BiGeS₄ in I4̄2m was studied in r²SCAN+rVV10, where its volume equals 25.6 Å³/atom. MnFeRuO₆ in Pmn2₁ was studied in r²SCAN+U, where its shear modulus equals 92 GPa and its Young's modulus equals 239 GPa. Within r²SCAN, Nb₂Cu₂B in P4/mbm is found to have a density of 8.25 g/cm³, an energy above competing phases of 225 meV/atom, a cohesive energy of 5.51 eV/atom and a states at Fermi level of 0.76 per eV per atom. Within r²SCAN, Sr₂Co₂ScN₃ in Cmc2₁ is found to have a volume of 16.6 Å³/atom.